Formula  Space group  Method  Result
CaC₂  No. 12  r2SCAN  hole mass 3° off the bc-plane normal 1.9 mₑ; hole effective mass along the b axis 2.4 mₑ; hole effective mass at 3° from the c axis 5.1 mₑ
LaP₃O₉  No. 20  r2SCAN  hole effective mass along the b axis 2.0 mₑ; m*h,a 3.0 mₑ
CaZn(TeO₃)₂  No. 15  r2SCAN+rVV10  m*h (5° off [101]) 2.8 mₑ; hole effective mass at 22° from the c axis 7.4 mₑ; hole effective mass along the b axis 15 mₑ
BaCaGa₄O₈  No. 162  r2SCAN  valence-band hole effective mass within the ab plane 3.9 mₑ; hole mass parallel to the c-axis 33 mₑ
GeSi₂H  No. 164  r2SCAN+rVV10  valence-band hole effective mass within the ab plane 0.29 mₑ; hole mass parallel to the c-axis 40 mₑ
Ca₂La₄Ti₅O₁₈  No. 166  r2SCAN  valence-band hole effective mass within the ab plane 2.5 mₑ; hole mass parallel to the c-axis 3.6 mₑ
KCaPrCl₆  No. 163  r2SCAN+rVV10  valence-band hole effective mass within the ab plane 13 mₑ; hole mass parallel to the c-axis 1.7 mₑ
ilmenite CdSnO₃  -  r2SCAN  valence-band hole effective mass within the ab plane 6.6 mₑ; hole mass parallel to the c-axis 2.0 mₑ
Rb₂Y₂TeSe₃  No. 156  r2SCAN+rVV10  valence-band hole effective mass within the ab plane 0.48 mₑ
CaGe₂Br₆  No. 12  r2SCAN+rVV10  hole effective mass along the b axis 1.3 mₑ; m*h (5° off [10−1]) 1.4 mₑ; m*h (19° off [101]) 2.0 mₑ
TaHS2  R3m  r2SCAN+rVV10  valence-band hole effective mass within the ab plane 0.68 mₑ; hole mass parallel to the c-axis 1.6 mₑ
VTeI  P21/m  r2SCAN+rVV10  hole effective mass at 15° from the c axis 0.96 mₑ; hole effective mass along the b axis 1.1 mₑ; hole mass 15° off the bc-plane normal 5.4 mₑ
Sr2MnSnSe5  Cmc21  r2SCAN+rVV10  hole mass parallel to the c-axis 0.96 mₑ; hole effective mass along the b axis 5.0 mₑ; m*h,a 8.1 mₑ
SrCaCdBi₂  No. 36  r2SCAN+rVV10  hole effective mass along the b axis 0.065 mₑ; m*h,a 0.56 mₑ; hole mass parallel to the c-axis 1.3 mₑ
Li₃Ta₇O₁₉  No. 176  r2SCAN  valence-band hole effective mass within the ab plane 2.5 mₑ; hole mass parallel to the c-axis 12 mₑ
LiCl₂  No. 2  r2SCAN+rVV10  m*h (21° off [110]) 1.0 mₑ; hole effective mass at 10° from the c axis 2.0 mₑ; m*h (5° off [1−10]) 26 mₑ